Computed values

[vdW-DF-C09] Li4AgCl5 in R3m: atomic volume = 21.8 Å³/atom
[DFT (LDA)] AlGa₂PAs₂ in No. 8: atomic volume = 21.4 Å³/atom